With LAK, we obtain for Sr2SbBr (space group No. 166) (remark: doubtful: it includes the strain energy of another functional's geometry) a formation energy from the elements of -1.66 eV per atom.
Calculations on KNaLiRhH6 (space group No. 216) with PET-OMAD-S (machine-learned potential) yield a formation energy from the elements of -0.37 eV per atom.
With r2SCAN, we obtain for HfZr2AlN (space group No. 63) a formation energy from the elements of -1.08 eV per atom.
With r²SCAN+rVV10, we obtain for HfPdNiAl (space group P63mc) a formation energy from the elements of -0.72 eV per atom.
With LAK, we obtain for FeSi2 (space group No. 64) (remark: doubtful: it includes the strain energy of another functional's geometry) a formation energy from the elements of 0.00 eV per atom. Measurements on it find a formation enthalpy of -81.2 kJ/mol (298 K).
With r2SCAN, we obtain for Fe6MnCo2 (space group No. 148) a formation energy from the elements of -0.06 eV per atom.
With r²SCAN+rVV10, we obtain for Ti15In6Bi2As (space group No. 69) (remark: doubtful: it includes the strain energy of another functional's geometry) a formation energy from the elements of -0.29 eV per atom.
With PBEsol, we obtain for LaRhSn3 (space group No. 107) a formation energy from the elements of -0.70 eV per atom.
Calculations on VCo3Ga2 (space group P4/mmm) with rev-vdW-DF2 (remark: doubtful: it includes the strain energy of another functional's geometry) yield a formation energy from the elements of -0.26 eV per atom.
Calculations on Ga3PAs2 (space group No. 36) with HSE06 yield a formation energy from the elements of -0.46 eV per atom.
With HSE06, we obtain for IrPtNi3Al5 (space group No. 99) (remark: doubtful: it includes the strain energy of another functional's geometry) a formation energy from the elements of -0.88 eV per atom.
With PBEsol, we obtain for MnFe2CoNi6 (space group No. 11) a formation energy from the elements of -0.04 eV per atom.
With r²SCAN+SOC, we obtain for Zr8C4N (space group No. 166) (remark: doubtful: it includes the strain energy of another functional's geometry) a formation energy from the elements of -1.04 eV per atom.
With OFR2, we obtain for SrPd2P4 (space group I4/mmm) a formation energy from the elements of -0.65 eV per atom.
Calculations on TiCo2Ni3Al4 (space group No. 99) with BLYP yield a formation energy from the elements of -0.55 eV per atom.
Calculations on Pt4CuAg3Bi8 (space group P-3m1) with SOGGA yield a formation energy from the elements of -0.13 eV per atom.